Compound; Space group; Case; Method; Remark; Result
gas-phase ion-pair formation e⁻ + Te(NH2)(NEtMe) → Te(NEtMe)⁺ + NH2⁻ + e⁻; -; -; ωB97M-V//ωB97X-D3(BJ); "not checked against measurements; a ground state's spin is unsure; spin-contaminated"; thermochemical threshold energy at 0 K 8.95 eV
InGaZnO4 (amorphous); -; "Ga atom (bonded to 4 O; 3.46 Å from the defect) at an O vacancy (charge +2; the missing O was bonded to 1 Ga and 2 Zn; nearest metals Zn at 2.2 Å, Ga at 2.5 Å, Zn at 2.8 Å, Ga at 3.1 Å and Ga at 3.5 Å)"; HSE06 on r2SCAN geometries; "such values missed their lab check; a learned potential made the glass"; quadrupole coupling C_Q of ⁷¹Ga 25.8 MHz
β-gallium sesquioxide; -; O–Ge defect pair (O(i)–Ge(Ga)), charge-state-specific ground-state geometry; DFT-HSE06; not checked against measurements; "change in formation energy at a hydrostatic volume change of -1.5% (charge -1, Fermi level at the valence band top) 184 meV; change in formation energy at a hydrostatic volume change of +1.5% (charge -1, Fermi level at the valence band top) -185 meV; change in formation energy at +2% biaxial strain in the (001) plane (charge -1, Fermi level at the valence band top) -443 meV; change in formation energy at -1% strain under uniaxial stress along [100] (charge -1, Fermi level at the valence band top) 4 meV; change in formation energy at +1% strain under uniaxial stress along [100] (charge -1, Fermi level at the valence band top) -7 meV"
gaseous HfMeCl; -; name: chloro(methyl)hafnium; ωB97M-V//ωB97X-D3(BJ); -; "change in the cation's energy on relaxing from the neutral's geometry -0.34 eV; change in the anion's energy on relaxing from the neutral's geometry -0.12 eV"
aqueous cleavage of the B-N bond of B(OH)2-NHB(NH2)2 (a cluster model of boron nitride) by water; -; +3 explicit H2O, pure H2O, associative; LC-ωPBE-D3(BJ)/SMD//B3LYP-D4; "this method missed its lab check; the change with temperature is unreliable"; "log10 of the Eyring rate per bond in s⁻¹ (80 °C, in pure water) -0.8; log10 of the Eyring rate per bond in s⁻¹ (160 °C, in pure water) -0.1"
splitting of a free SbF5 molecule into neutral SbF4 and F fragments; -; -; ωB97M-V//ωB97X-D3(BJ); "not checked against measurements; unsure, as CCSD(T) disagrees"; bond dissociation energy at 0 K 4.14 eV
an 8-layer stack of BN in Ab Bc Ca Ab Bc Ca Ab Bc stacking; -; sites lettered from the bottom, anions in capitals; rev-vdW-DF2 with spin-orbit coupling; not checked against measurements; mean electrostatic potential at layer 8's atoms minus layer 7's (from the bottom) 108.0 mV
isolated neutral V–Co atom pair; -; collision: head-on, energy: CM frame, electronic state: lowest found; scalar-relativistic LDA; not checked against measurements; "distance of closest approach (at 1 eV) 1.344 Å; distance of closest approach (at 3 eV) 1.305 Å; distance of closest approach (at 10 eV) 1.214 Å; distance of closest approach (at 30 eV) 1.079 Å; distance of closest approach (at 100 eV) 0.883 Å; distance of closest approach (at 300 eV) 0.691 Å"
the aqueous cleavage of the Si-Si bond of SiH(OSiH3)2-SiH3 (a cluster model of silicon's native oxide) by F⁻; -; 3 further explicit waters, etchant at 1 mol/L, associative path; LC-ωPBE-D3(BJ)/SMD//B3LYP-D4; this method missed its lab check; "Gibbs energy of the reactant complex relative to the separated reactants (25 °C) 40.8 kJ/mol; Gibbs energy of the first transition state relative to the separated reactants (Si-F forms, 25 °C) 47.5 kJ/mol; Gibbs energy of the first intermediate relative to the separated reactants (adduct, 25 °C) 32.1 kJ/mol; Gibbs energy of the second intermediate relative to the separated reactants (with the bond broken and a new group on the center, 25 °C) 61.1 kJ/mol; Gibbs energy of the third transition state relative to the separated reactants (Si-O forms, 25 °C) 75.6 kJ/mol; Gibbs energy of the third intermediate relative to the separated reactants (with the bond broken and a new group on the center, 25 °C) 72.5 kJ/mol"
atomic Rh bound to the silicon-modified Rh(111) surface (15.9 Si adatoms per nm²); -; surface cell area 1.01 nm²; optB88-vdW//rev-vdW-DF2; the same calculation in rev-vdW-DF2 missed its lab check on clean surfaces; "formation energy (against Rh(s)) -0.39 eV; change in adsorption energy from the clean surface (positive if weaker) -1.86 eV"
clean Ta(110); -; ordered monolayer of the phosphonic acid C12H27O3P (R-PO(OH)2 → RPO3* + H2, R = dodecyl), grafting density 5.21 molecules/nm², 2 per simulation cell; r2SCAN+rVV10 on rev-vdW-DF2 geometries; "this kind of calculation missed its lab check; such changes were mostly too negative"; change in work function on coating -3.17 eV
gas-phase reaction [Y(NHMe)3]2 → 2 Y(NHMe)3; -; -; a collision-limit estimate on ωB97M-V//PBE0-D3(BJ); not checked against measurements; "log10 of an upper bound on the high-pressure rate constant in s⁻¹ (200 °C) -8.3; log10 of an upper bound on the high-pressure rate constant in s⁻¹ (300 °C) -3.5; log10 of an upper bound on the high-pressure rate constant in s⁻¹ (400 °C) 0.0"
gas-phase abstraction from TaF5 by CH3 to form TaF4 and CH3F; -; -; PBE0-D3(BJ)//ωB97X-D3(BJ); "the same calculation in ωB97M-V missed its lab check on activation energies; strong spin-orbit coupling is left out"; activation enthalpy at 298 K (from separated reactants, doublet path) 133.5 kJ/mol
Al2O3 on In3GaZn2O8 (both amorphous); -; "O atom (bonded to 1 H at 0.98 Å, 1 Zn at 1.99 Å and 1 In at 2.15 Å; bonded to the added H; 1.5 Å into the amorphous In3GaZn2O8 from the interface) at an O vacancy with added 2 H (charge +4; 2.0 Å into the amorphous In3GaZn2O8 from the interface) in a stack"; HSE06 ΔSCF; "atoms' shifts narrowly missed their lab check; one small model of the interface; includes a wider rearrangement of the stack; the passivant doesn't stay bonded at the defect"; core-level O 1s binding-energy shift (relative to the mean line inside the amorphous In3GaZn2O8 without the defect) 2.20 eV
reaction CH3OH* + Cl* → CH3O* + HCl* on Ir(111) precovered with 7.8 Cl per nm²; -; surface cell area 1.03 nm²; harmonic transition-state theory on rev-vdW-DF2; "this method missed its lab check on clean surfaces' barriers; the layer rearranges into a higher form than its reference, and a lower one may exist; the barrier may be too high, as the path starts above the reactants' lowest state; the search may have missed a lower arrangement of the layer"; "log10 of the forward rate constant in s⁻¹ (200 °C, per site at unit coverages) 1.1; log10 of the forward rate constant in s⁻¹ (300 °C, per site at unit coverages) 3.2; log10 of the forward rate constant in s⁻¹ (400 °C, per site at unit coverages) 4.7; log10 of the backward rate constant in s⁻¹ (300 °C, per site at unit coverages) 9.3"
amorphous In-Ga-Zn oxide (In:Ga:Zn = 1:2:1); -; "O atom (bonded to 2 In and 1 Ga; 3.38 Å from the defect) at an O vacancy (charge +2; the missing O was bonded to 1 In and 2 Ga; nearest metals In at 1.8 Å, Ga at 1.9 Å, Ga at 2.2 Å, Ga at 3.5 Å and Zn at 3.7 Å)"; DFT-r2SCAN; "such values missed their lab check; a learned potential made the glass; includes a lasting rearrangement of the glass"; "quadrupole coupling C_Q of ¹⁷O 4.22 MHz; field-gradient asymmetry η 0.81"
a-InGaZnO (In:Ga:Zn = 1:3:6); -; "O atom (neighbours Ga at 1.86 Å (which has 4 O), Ga at 1.86 Å (4 O), Zn at 2.06 Å (4 O); 2.3 Å from the defect) at an O vacancy (charge +2; the missing O was bonded to 1 In, 1 Ga and 1 Zn; nearest metals Ga at 2.3 Å, Zn at 2.4 Å, In at 2.5 Å, Ga at 2.7 Å and Zn at 3.2 Å)"; HSE06 ΔSCF on r2SCAN geometries; "not checked against measurements; a learned potential made the glass; without the cell's charged background, about 0.2 eV higher per unit of positive charge"; core-level O 1s binding-energy shift (relative to its element's mean in the defect-free film) 0.17 eV
splitting of adsorbed SiF3I into adsorbed SiF3 and one iodine adatom on the silicon-terminated (10-11) plane of hexagonal MoSi2; -; -; harmonic transition-state theory on optB88-vdW//rev-vdW-DF2; "the same calculation in rev-vdW-DF2 missed its lab check on barriers; the surface itself rearranges"; log10 of the backward rate constant in s⁻¹ (300 °C, per site at unit coverages) -0.9
4H-carborundum; -; Gd atom occupying a C lattice site (Gd(C)), at the 2a Wyckoff position with 4 Si nearest neighbours, average distance 1.89 Å; DFT-r2SCAN; -; "Bader charge of the Gd atom (defect charge +5) 1.65 e; Bader charge of the Gd atom (defect charge +4) 1.53 e; Bader charge of the Gd atom (defect charge +3) 1.14 e; Bader charge of the Gd atom (defect charge +2) 1.06 e; Bader charge of the Gd atom (defect charge +1) 0.98 e; Bader charge of the Gd atom (defect charge 0) 1.18 e"
HfSiO4; I41/amd; vacancy of Si, net spin 3 μB at charge +1 and 2 μB at charge 0; DFT-r2SCAN; "the same atoms are lower as another defect; the spin is unsure; from an extrapolated curve; such values missed their lab check"; "relaxation energy (charge +1, from the geometry of charge 0) 0.92 eV; Huang Rhys factor (charge +1, from the geometry of charge 0) 26"
BN(C(CH3)(NCH3))(CH3)(ads) on Ru(10-15); -; -; rev-vdW-DF2; -; "shortest bond from adsorbate B to surface Ru 2.22 Å; shortest bond from adsorbate N to surface Ru 2.05 Å; B-N bond length within the adsorbate 1.50 Å; longest N-C bond length within the adsorbate 1.47 Å; C-C bond length within the adsorbate 1.50 Å"
Mo(110), with half a layer of O in threefold hollows (2×1); -; "surface Mo atom (bonded to O and 10 Mo, and to O of the adsorbate; 1.1 Å below the adsorbate-free surface's top heavy atom) beside reacted AlMe2(OiPr) (split into C4H10AlO (on Mo and O) and CH3 (on Mo)), coverage 0.89 per nm²"; r2SCAN on r2SCAN+rVV10 geometries; other products may be lower; "Bader charge of Mo (ground state) 0.38 e; Bader charge of Mo (with the core hole, counting its charge) -0.04 e"
reaction of TaBr5 with HCl to form TaBr4Cl and HBr in the gas phase; -; -; transition-state theory with Eckart tunneling on CCSD(T)//ωB97X-D3(BJ); "the same calculation in ωB97M-V missed its lab check on rates; its basis overbinds saddles with such heavy atoms, so the barrier is probably too low"; "log10 of the rate constant in cm³ molecule⁻¹ s⁻¹ (100 °C, high-pressure limit) -15.7; log10 of the rate constant in cm³ molecule⁻¹ s⁻¹ (200 °C, high-pressure limit) -15.2; log10 of the rate constant in cm³ molecule⁻¹ s⁻¹ (300 °C, high-pressure limit) -14.8; log10 of the rate constant in cm³ molecule⁻¹ s⁻¹ (400 °C, high-pressure limit) -14.5"
clean Cu(111); -; "reaction SiH3(nBu) → C4H11Si* + H* (by C-H scission; SiH3(nBu) = butylsilane), lateral cell area 0.88 nm², under 10 Pa of gas"; transition-state theory on optB88-vdW//r2SCAN+rVV10; "r2SCAN+rVV10 missed its lab check on sticking probabilities; assumes that the H is carried off; with estimated vibrations"; "log10 of the net rate per site in s⁻¹, ignoring competing reactions (150 °C) -10.2; log10 of the net rate per site in s⁻¹, ignoring competing reactions (250 °C) -8.5; log10 of the net rate per site in s⁻¹, ignoring competing reactions (350 °C) -7.3; log10 of the net rate per site in s⁻¹, ignoring competing reactions (450 °C) -6.4"